{"compound": "NaLi2BrI2", "space_group": "I4/mmm", "system": "at 4 GPa", "method": "r²SCAN+D3(BJ)", "lowest optical-branch frequency at the BZ center (negative for an imaginary mode) [cm⁻¹]": 51.29, "mean electronic dielectric constant ε∞": 3.751, "n_avg (long-wavelength limit, mean over directions)": 1.937, "double refraction (ne − no)": -0.024}
{"compound": "CsK2Na2H5", "space_group": "C2/m", "method": "PBEsol", "lowest optical-branch frequency at the BZ center (negative for an imaginary mode) [cm⁻¹]": 34.13}
{"compound": "CuAlS2", "space_group": "P63/mmc", "method": "GAM", "lowest optical-branch frequency at the BZ center (negative for an imaginary mode) [cm⁻¹]": 28.11, "mean electronic dielectric constant ε∞": 6.124, "n_avg (long-wavelength limit, mean over directions)": 2.475, "experiment": "CuAlS2 (chalcopyrite, I-42d): refractive index 2.4"}
{"compound": "YZn2Ga2", "space_group": "I4/mmm", "system": "at 4.5 GPa", "method": "PBEsol", "lowest optical-branch frequency at the BZ center (negative for an imaginary mode) [cm⁻¹]": 84.56}
{"compound": "Ga2PN", "space_group": "P4/mmm", "system": "+2.4% biaxial strain in the (001) plane, other dimensions held", "method": "r2SCAN", "remark": "doubtful", "lowest optical-branch frequency at the BZ center (negative for an imaginary mode) [cm⁻¹]": -276.9}
{"compound": "L12 PtNi3", "space_group": "Pm-3m", "method": "PET-OMat-S (machine-learned potential)", "lowest optical-branch frequency at the BZ center (negative for an imaginary mode) [cm⁻¹]": 152.9}
{"compound": "AlZn3", "space_group": "Pm-3m", "system": "on the lattice of AlPd3", "method": "HSE06", "lowest optical-branch frequency at the BZ center (negative for an imaginary mode) [cm⁻¹]": 124.9}
{"compound": "PbSiGe6", "space_group": "I-4", "method": "PET-OMAD-S (machine-learned potential)", "lowest optical-branch frequency at the BZ center (negative for an imaginary mode) [cm⁻¹]": 52.60}
{"compound": "wurtzite ZnO", "space_group": "P63mc", "system": "-3% biaxial strain in the (10-10) plane, other dimensions held", "method": "PBEsol", "lowest optical-branch frequency at the BZ center (negative for an imaginary mode) [cm⁻¹]": 75.53}
{"compound": "InHI", "space_group": "Immm", "method": "r2SCAN", "remark": "doubtful: it relaxed to a cell whose proportions differ from the given one's by over 8%", "lowest optical-branch frequency at the BZ center (negative for an imaginary mode) [cm⁻¹]": 26.25, "mean electronic dielectric constant ε∞": 4.931, "n_avg (long-wavelength limit, mean over directions)": 2.221}
{"compound": "InGaP2", "space_group": "Cmmm", "method": "N12", "lowest optical-branch frequency at the BZ center (negative for an imaginary mode) [cm⁻¹]": 56.25, "mean electronic dielectric constant ε∞": 9.210, "n_avg (long-wavelength limit, mean over directions)": 3.035}
{"compound": "HgSnSTe", "space_group": "C2/m", "method": "r2SCAN", "lowest optical-branch frequency at the BZ center (negative for an imaginary mode) [cm⁻¹]": -42.13}
{"compound": "RbTaF6", "space_group": "Fm-3m", "method": "SG4", "lowest optical-branch frequency at the BZ center (negative for an imaginary mode) [cm⁻¹]": 17.25, "mean electronic dielectric constant ε∞": 1.687, "n_avg (long-wavelength limit, mean over directions)": 1.299, "double refraction (ne − no)": 0.000}
{"compound": "Hf2VS3Se3", "space_group": "P3m1", "system": "on the lattice of Hf2SnS3Se3", "method": "rVV10", "lowest optical-branch frequency at the BZ center (negative for an imaginary mode) [cm⁻¹]": -178.1}
{"compound": "CaInO2I", "space_group": "C2/m", "method": "PBEsol", "lowest optical-branch frequency at the BZ center (negative for an imaginary mode) [cm⁻¹]": 45.29, "mean electronic dielectric constant ε∞": 4.518, "n_avg (long-wavelength limit, mean over directions)": 2.126}
{"compound": "W2Co3Al", "space_group": "Cmmm", "system": "-3.6% biaxial strain in the (001) plane", "method": "PBEsol", "lowest optical-branch frequency at the BZ center (negative for an imaginary mode) [cm⁻¹]": 58.97}
{"compound": "ScN", "space_group": "P-6m2", "method": "PBEsol", "lowest optical-branch frequency at the BZ center (negative for an imaginary mode) [cm⁻¹]": -168.9}
{"compound": "Hf2ZrInC", "space_group": "P4/mmm", "system": "on the lattice of Hf2TiInC", "method": "SG4", "lowest optical-branch frequency at the BZ center (negative for an imaginary mode) [cm⁻¹]": 133.9}
{"compound": "Ba2SrSc", "space_group": "P4mm", "method": "PBEsol", "lowest optical-branch frequency at the BZ center (negative for an imaginary mode) [cm⁻¹]": 47.67}
{"compound": "Ti5Ag3", "space_group": "P-4m2", "method": "PET-OMat-S (machine-learned potential)", "lowest optical-branch frequency at the BZ center (negative for an imaginary mode) [cm⁻¹]": 98.69}
{"compound": "NaIn2GaI4", "space_group": "P2/m", "system": "+1.5% uniaxial strain along [001], other dimensions held", "method": "PBEsol", "lowest optical-branch frequency at the BZ center (negative for an imaginary mode) [cm⁻¹]": 23.20}
{"compound": "Ba3MgO", "space_group": "Pm-3m", "system": "-2% biaxial strain in the (001) plane", "method": "SOGGA", "lowest optical-branch frequency at the BZ center (negative for an imaginary mode) [cm⁻¹]": -56.94}
{"compound": "Cu2ZnY2Se5", "space_group": "Cm", "system": "on the lattice of Cu2ZnIn2Se5", "method": "MACE-MPA-0 (machine-learned potential)", "lowest optical-branch frequency at the BZ center (negative for an imaginary mode) [cm⁻¹]": 27.73}
{"compound": "BaNa2HfSe3S", "space_group": "Cm", "method": "r2SCAN", "lowest optical-branch frequency at the BZ center (negative for an imaginary mode) [cm⁻¹]": 53.95, "mean electronic dielectric constant ε∞": 4.755, "n_avg (long-wavelength limit, mean over directions)": 2.181}
{"compound": "RbScS2", "space_group": "P63/mmc", "method": "PBEsol", "lowest optical-branch frequency at the BZ center (negative for an imaginary mode) [cm⁻¹]": 59.75, "mean electronic dielectric constant ε∞": 5.867, "n_avg (long-wavelength limit, mean over directions)": 2.422, "double refraction (ne − no)": -0.344}
{"compound": "K2TeSOF4", "space_group": "Cm", "system": "on the lattice of Rb2TeSOF4", "method": "r2SCAN", "lowest optical-branch frequency at the BZ center (negative for an imaginary mode) [cm⁻¹]": 13.95, "mean electronic dielectric constant ε∞": 2.381, "n_avg (long-wavelength limit, mean over directions)": 1.543}
{"compound": "Hf3ZrO2S2", "space_group": "P3m1", "method": "MACE-MPA-0 (machine-learned potential)", "lowest optical-branch frequency at the BZ center (negative for an imaginary mode) [cm⁻¹]": 48.75}
{"compound": "MoTa2VC2", "space_group": "Pm", "method": "PBEsol", "lowest optical-branch frequency at the BZ center (negative for an imaginary mode) [cm⁻¹]": 135.1, "λ": 0.297, "electron mean free path (EMFP) at 300 K [nm]": 8.228}
{"compound": "WMo2Cr", "space_group": "F-43m", "system": "-1.5% biaxial strain in the (001) plane", "method": "BEEF-vdW", "lowest optical-branch frequency at the BZ center (negative for an imaginary mode) [cm⁻¹]": 178.3}
{"compound": "MgSn2Zn2O5", "space_group": "R3m", "method": "r2SCAN", "lowest optical-branch frequency at the BZ center (negative for an imaginary mode) [cm⁻¹]": -44.20}
{"compound": "LiYPdSi", "space_group": "F-43m", "method": "PBEsol", "lowest optical-branch frequency at the BZ center (negative for an imaginary mode) [cm⁻¹]": 161.0, "double refraction (ne − no)": 0.000}
{"compound": "Zn2TiSnO6", "space_group": "R3", "method": "PBE0+SOC", "lowest optical-branch frequency at the BZ center (negative for an imaginary mode) [cm⁻¹]": 99.78}